PET-OMat-S (machine-learned potential) run on Hf2Zr3N5 (space group I4/mmm, no. 139) finished: lowest zone-center optical phonon frequency (negative if imaginary) = 95.96 cm-1
optB88-vdW run on Sn3S2Se4, nanosheet, biaxial strain ε∥ = -0.8% finished: mh* (harmonic average over directions) = 0.449 m_e, elastic strain energy = 1.369 meV atom⁻¹, average in-plane stress σ2D (+ tensile, − compressive) = -0.650 N/m
GW (G0W0@PBE) run on LiBaP (space group P-62m), +2.4% biaxial strain in the (0001) plane finished: calculated band gap = 1.35 eV
WC run on HfZrTi2Si4 (space group Pmmm) (remark: doubtful: it includes the strain energy of another functional's geometry) finished: formation energy from the elements = -0.56 eV/atom
r2SCAN run on CoCuAl2 (space group Fm-3m, no. 225) finished: volume per atom = 12.1 Å³/atom
PBE run on 2H-SiGe finished: electron band mass = 0.13 m_e
revTPSS run on NaCl-type BaO, at 1 GPa finished: mh* (harmonic average over directions) = 1.022 m_e
PBEsol run on TiSn3S4Se4 (space group Cm, no. 8) finished: volume per atom = 24.0 Å³/atom